Task: estimate the GGA-PBEsol result for orthorhombic gallium indium nitride (GaIn7N8) (space group Pmm2, orthorhombic).
Answer: density 6.837 g cm⁻³, average nearest-neighbor distance 2.103 Å, cell length a 3.479 Å, unit-cell edge length b 6.973 Å, c lattice constant 9.866 Å and average In-site bond length (4 nearest neighbors) 2.155 Å

Task: estimate the GGA-PBEsol result for tetragonal CoTiAl intermetallic (space group I4mm, tetragonal).
Answer: theoretical E_g 0.00 eV